Computed values

Ti4FeC3 in Pmma by r²SCAN => E$_{form}$ -0.71 eV/atom
NaCd$_6$Al$_5$As$_4$S$_8$ in R3m, no. 160 by r2SCAN+rVV10 => E$_{form}$ -0.81 eV/atom
MgVO$_2$ in P2$_1$/c, no. 14 by r²SCAN => E$_{form}$ -2.45 eV/atom
CuMgCoO$_3$ in Cm, no. 8 by r2SCAN+U => E$_{form}$ -1.67 eV/atom
Ti$_2$Zn$_3$Sn in I4$_1$md, no. 109 by r²SCAN => E$_{form}$ -0.26 eV/atom
LiScTe$_2$ in R$\bar{3}$m, no. 166 by r²SCAN => E$_{form}$ -1.38 eV/atom
BiMoSbSe$_5$ in P1, no. 1 by r2SCAN+rVV10 => E$_{form}$ -0.47 eV/atom
MgGeP2 in Pna21 by r²SCAN => E$_{form}$ -0.40 eV/atom
Ca$_2$LuY$_2$Co$_5$C$_5$ in P4$_2$/mmc, no. 131 by r²SCAN => E$_{form}$ -0.19 eV/atom
K$_2$Ba$_3$Nb$_2$Re$_2$O$_{13}$ in Cmcm, no. 63 by r²SCAN => E$_{form}$ -2.59 eV/atom
V$_2$Se$_9$ in C2/c, no. 15 by r2SCAN+rVV10 => E$_{form}$ -0.47 eV/atom
Sr$_2$FeRuO$_6$ in C2/m, no. 12 by r²SCAN => E$_{form}$ -2.23 eV/atom
W$_2$NiC$_2$ in Pmm2, no. 25 by r²SCAN => E$_{form}$ -0.06 eV/atom
GeTaO$_4$ in Cmcm, no. 63 by r²SCAN => E$_{form}$ -2.44 eV/atom
FeTa$_2$Te$_6$ in C2/m, no. 12 by r2SCAN+rVV10 => E$_{form}$ -0.29 eV/atom
Sn$_2$MoO$_4$ in P2$_1$/c, no. 14 by r2SCAN+rVV10 => E$_{form}$ -1.72 eV/atom